DFT results

With r2SCAN, we obtain for rhombohedral Zr5N6 [R-3m, rhombohedral] a volume of 12.0 Å³/atom.
With HSE06, we obtain for tetragonal Be8PbAg16Ge7O32 [I-4, tetragonal] a volume of 12.1 Å³/atom.
Calculations on In3Zr8N9 [R-3m] with r2SCAN yield a volume of 14.4 Å³/atom.
Calculations on monoclinic Be6Zn4Ge3Si7N20 [P2_1, monoclinic] with HSE06 yield a volume of 9.4 Å³/atom.
With HSE06, we obtain for tetragonal InLaN2 [I-42d, tetragonal] a volume of 18.4 Å³/atom.
With r2SCAN, we obtain for tetragonal Fe8MoLi4 [I4/m, tetragonal] a volume of 13.3 Å³/atom.
With r2SCAN, we obtain for trigonal Sn2HgLaP2 [P-3m1, trigonal] a volume of 26.6 Å³/atom.
With r2SCAN, we obtain for orthorhombic Zr4BC [Imma, orthorhombic] a volume of 18.2 Å³/atom.